Calculated properties

LAK run on WMoSe4, nanosheet, +3.6% uniaxial strain in its plane, at right angles to a shortest lattice vector, other dimensions held finished: EA = 3.86 eV
PBE run on WO2 (tungsten(IV) oxide) (#14), on the lattice of TiO2 (remark: without LO-TO splitting) finished: top zone-centre optical mode = 636 cm-1
PET-MAD-S 1.6 (machine-learned potential) run on MoW (#65) finished: lowest optical phonon frequency at Γ (imaginary shown as negative) = 128.1 cm-1
LDA run on Co2RuSi (#225), on the lattice of Co2FeSi finished: electronic DOS in a window of about ±0.2 eV centered on the Fermi energy = 1.569 states/eV per atom, average vF = 1.650 10⁵ m/s, spin polarization P close to the Fermi level = -58.44 %, highest spin magnetic moment among all atomic sites = 0.944 μ_B